First-principles data

When KBe2AsH2 in Cmcm is calculated with r²SCAN, the closest Be–H contact distance is 1.51 Å, the closest Be–As contact distance is 2.26 Å and the closest K–H contact distance is 3.04 Å. We ran r²SCAN on VFe2Pt3 in P4/mmm and found that its closest Fe–Pt contact distance is 2.68 Å and its closest V–Pt contact distance is 2.68 Å. We ran r²SCAN+U on Cu2VO4(OH) in P212121 and found that its closest O–H contact distance is 0.97 Å, its closest V–O contact distance is 1.66 Å and its closest Cu–O contact distance is 1.88 Å. We ran r²SCAN on Zr3GaP in Cmcm and found that its closest Zr–P contact distance is 2.50 Å and its closest Zr–Ga contact distance is 2.80 Å. We ran r²SCAN+rVV10 on NaBiCl4 in C2/c and found that its closest Bi–Cl contact distance is 2.59 Å and its closest Na–Cl contact distance is 2.78 Å. We ran r²SCAN on Ta2NiAu in P4mm and found that its closest Ta–Ni contact distance is 2.61 Å and its closest Ta–Au contact distance is 2.73 Å. We ran r²SCAN on BaNiSi3 in Cmcm and found that its closest Ni–Si contact distance is 2.33 Å and its closest Ba–Si contact distance is 3.25 Å. When TiPN3 in C2/c is calculated with r²SCAN, the closest P–N contact distance is 1.61 Å and the closest Ti–N contact distance is 1.96 Å. We ran r²SCAN+U+rVV10 on TlMnNpBr6 in P-31c and found that its closest Mn–Br contact distance is 2.70 Å, its closest Np–Br contact distance is 2.90 Å and its closest Tl–Br contact distance is 3.26 Å. When Cs2VH4F10 in P21/c is calculated with r²SCAN+U, the closest H–F contact distance is 0.96 Å, the closest V–F contact distance is 1.79 Å and the closest Cs–F contact distance is 3.08 Å. We ran r²SCAN on Y5Pd4Cu in P4/mmm and found that its closest Y–Cu contact distance is 3.01 Å and its closest Y–Pd contact distance is 3.02 Å. We ran r²SCAN+U on Na2Li2MnO4 in C2/m and found that its closest Li–O contact distance is 1.86 Å, its closest Mn–O contact distance is 1.92 Å and its closest Na–O contact distance is 2.27 Å.